Calculated properties

HN(CH3)2(ads) on the mixed Sc–Si termination of ScSi(010) (unit cell edges c < a < b) / rev-vdW-DF2 (remark: this method missed its lab check on binding energies) / ΔG_ads (harmonic approximation, 200 °C, 10 Pa) 0.05 eV / ΔG_ads (harmonic approximation, 300 °C, 10 Pa) 0.29 eV / ΔG_ads (harmonic approximation, 400 °C, 10 Pa) 0.53 eV